Simulation summary

## AlN (aluminium nitride), S–Si complex (S(N)–Si(Al)), charge +1, spin 1/2, about Cs symmetry, nucleus: Al with 4 N at 1.89 to 1.93 Å, 3.28 Å from the atom with the most spin
HSE06 hybrid DFT results
remark: the isotropic part lacks core polarization
smallest-magnitude principal component of A(²⁷Al): 51.8 MHz
intermediate-magnitude principal component of A(²⁷Al): 51.8 MHz
largest-magnitude principal component of A(²⁷Al): 59.6 MHz